First-principles data

[r2SCAN] Sc2InAl (P4/mmm): bulk modulus B0 = 77 GPa
[r2SCAN] Rb2Se2O5 (P1): formation energy per atom = -1.34 eV per atom
[r2SCAN] V4Cs2O9 (I-42d): largest site-resolved magnetic moment = 0.65 μ_B, saturation magnetic polarisation Js = 0.00 T, magnetic energy difference ΔE = E_other − EFM (lowest-energy other order) = -11 meV per magnetic atom
[HSE06] Ca3MgFe2C6O18 (P-3): calculated band gap = 3.95 eV
[a photovoltaic cell's simulation (drift-diffusion, with HSE06's gap and AMSET on r2SCAN's bands)] Ag2HgSiTeS3 (Cm): monochromatic cell efficiency η at 520 nm = 20.1 %, fill factor under 520 nm laser illumination = 77 %, Isc per watt of incident laser power at 520 nm = 375 mA/W, Voc under 520 nm laser irradiation = 0.69 V
[r2SCAN] NiCoMg (Amm2): bulk modulus B0 = 127 GPa
[r2SCAN] Pt5SnP (P4/mmm): bulk modulus B0 = 220 GPa
[r2SCAN] In2Ba3O6 (I4/mmm): bulk modulus B0 = 100 GPa
[r2SCAN+DMFT at 600 K with a fixed double counting, paramagnetic] V2TiC2 (Immm): PM-state E_gap (DMFT) = 0.0 eV, DMFT mass enhancement = 1.20, DMFT local moment μ_loc (instantaneous) = 1.736 μ_B, long-time local moment from DMFT = 0.10 μ_B
[r2SCAN+U] Sr3V2O7 (I4/mmm): ρ = 5.29 g/cm3, ΔE vs. competing phases = -1 meV per atom
[r2SCAN] MgCu2-type Zn2Zr: ρ = 7.42 g/cm3, ΔE vs. competing phases = -52 meV per atom, energy of cohesion = 3.25 eV per atom, total density of states (TDOS) at EF = 0.44 per eV per atom; vs measured: density 7.16 g/cm³ (cubic)
[HSE06] C6ON2S4F (Cmc21): calculated band gap = 0.00 eV
[r2SCAN] RuNiSc (Imma): ρ = 7.66 g/cm3, ΔE vs. competing phases = 0 meV per atom, energy of cohesion = 5.44 eV per atom, total density of states (TDOS) at EF = 0.81 per eV per atom
[r2SCAN] Ti6ZnN4 (Cmcm): ρ = 5.49 g/cm3, ΔE vs. competing phases = 25 meV per atom, energy of cohesion = 5.96 eV per atom, total density of states (TDOS) at EF = 0.46 per eV per atom
[HSE06] FeMn2SbO6 (Pc): calculated smallest valence-to-conduction band separation at the same k-point = 2.61 eV
[r2SCAN+rVV10] MnNaO4 (P21/c): rigidity modulus = 14 GPa, E-modulus = 37 GPa